With transition-state theory on RPBE//r²SCAN+rVV10, we obtain for the ligand transfer F* + HI → I* + HF, which hands I to a top Si atom (originally bonded to 3 O and 1 F) on α-cristobalite SiO2(101) with 4.9 F per nm² (1.63 nm² cell) (remark: r2SCAN+rVV10 missed its lab check on barriers) a log10 of the rate of passing over the activation barrier in s⁻¹ per available site, gas reactant at 1 Torr, 150 °C of -21.9, a log10 of the rate of passing over the activation barrier in s⁻¹ per available site, gas reactant at 1 Torr, 250 °C of -17.2 and a log10 of the rate of passing over the activation barrier in s⁻¹ per available site, gas reactant at 1 Torr, 350 °C of -14.0.
Calculations on the reaction Si-H* + AlMe3 → Si-AlMe2* + CH4 (ligand exchange on a hydrogen-ended surface) on Si(111) with a monolayer of hydrogen (one H bound to each top Si) (1.15 nm² surface cell) with transition-state theory on HSE06-D3(BJ)//r²SCAN+rVV10 with a ωB97M-V cluster correction (remark: not checked against measurements) yield a log10 of the pseudo-first-order rate constant (s⁻¹) for reaction of a free site with the gas at 1 Torr and 100 °C of -12.1, a log10 of the pseudo-first-order rate constant (s⁻¹) for reaction of a free site with the gas at 1 Torr and 200 °C of -9.5, a log10 of the pseudo-first-order rate constant (s⁻¹) for reaction of a free site with the gas at 1 Torr and 300 °C of -7.8, a log10 of the pseudo-first-order rate constant (s⁻¹) for reaction of a free site with the gas at 1 Torr and 400 °C of -6.6, a log10 surface reaction rate constant (s⁻¹, from the adsorbed state, 100 °C) of -6.4 and a log10 surface reaction rate constant (s⁻¹, from the adsorbed state, 200 °C) of -2.6.